Calculated properties

| compound | symmetry | case | method | remark | result | measured |
|---|---|---|---|---|---|---|
| GeSi2N4 | #9 | substitutional B on the Si site (site 2 of 2), 1 in 8 | TASK | - | calculated largest energy gap near the Fermi level 4.615 eV; calculated energy gap between occupied and unoccupied states 0.000 eV | - |
| Cu3Au-type PtCu3 | - | substitutional Ir on the Pt site, 1 in 8 | r2SCAN | - | ΔE_sub 1.2 eV | - |
| BiAsO4 | #88 | (001) surface, 11.9 Å film | RPBE | doubtful: it includes the strain energy of another functional's geometry | surface energy σ 0.3 J/m^2 | - |
| Rb3KH2F2 | I4/mmm | neutral H vacancy, 32-atom cell, from the pure elements | SevenNet-l3i5 (machine-learned potential) | - | formation energy 0.1 eV | - |
| ordered Mg0.5Zn0.5O | #166 | - | PBEsol | - | calculated largest energy gap near the Fermi level 2.190 eV; calculated energy gap between occupied and unoccupied states 2.190 eV | Mg0.5Zn0.5O (alloy): band gap = 4.5 eV (film) |
| LaAsO3 | #11 | (001) surface, 6.1 Å film | PBE | - | avg. NN distance r_NN 1.943 angstrom; slab thickness d between the centres of the outermost atoms 4.577 angstrom; minimum atomic pair distance r_min 1.774 angstrom | - |
| TlYS2 | #166 | (11-20) surface, 7.9 Å film | r2SCAN | - | calculated bandgap 2.2 eV | - |
| GaAl2P3 | #119 | (100) surface, 5.8 Å film | r2SCAN | - | calculated bandgap 0.7 eV | - |
| TiTaSi4 | #38 | (010) surface, 7.1 Å film | PBE | - | N(E) within ~0.2 eV of E_F 0.461 states/eV per atom | - |
| LaYO3 | P3m1 | (11-20) surface, 5.7 Å film | PBE | - | valence band maximum below the vacuum level 3.8 eV | - |
| YSb | - | (001)-oriented film, about 9 Å thick | HSE06 | - | calculated bandgap 0.0 eV | - |
| ordered Ge0.5Sn0.5O2 | #14 | (001) surface, 7.7 Å film | SevenNet-l3i5+D3(BJ) (machine-learned potential) | - | surface energy σ 1.6 J/m^2 | - |